triclinic C₁₀H₁₀Cl₂N₆O in P1̄ by r2SCAN+rVV10 shifted to the HSE06 gap → principal refractive index at 589 nm (26° from a) 1.72, refractive index n for 589 nm light polarised at 14° to the c axis 1.82, index of refraction at 46° to the b-axis for a wavelength of 589 nm 1.95
hexagonal BaPd₃Zn₂ in P6/mmm by r2SCAN → interband imaginary permittivity ε″ at 0.5 eV 40, interband imaginary permittivity ε″ at 0.75 eV 21, interband imaginary permittivity ε″ at 1 eV 13, interband imaginary permittivity ε″ at 1.25 eV 13, interband imaginary permittivity ε″ at 1.5 eV 14, interband imaginary permittivity ε″ at 2 eV 16
trigonal GeInTe₃ in P3̄1m by r2SCAN shifted to the HSE06 gap + SOC → calculated absorption onset relative to the band gap 0.58 eV, direct absorption edge (α = 10 μm⁻¹) 1.76 eV, direct optical absorption coefficient α at λ = 589 nm 26 per μm, ideal solar cell efficiency for a 0.5 μm thick absorber with direct absorption only 16.4 %
hexagonal AlC₂SbV₄ in P6̄m2 by r2SCAN → zz component of the Al electric-field-gradient tensor in its principal axis system -3.98 ×10²¹ V/m², aluminum electric field gradient (EFG) asymmetry parameter 0.01, absolute value of the nuclear quadrupole coupling constant of aluminum 14.1 MHz, highest ν_NQR(Al) 4.23 MHz, zz component of the C electric-field-gradient tensor in its principal axis system 0.19 ×10²¹ V/m², carbon electric field gradient (EFG) asymmetry parameter 0.03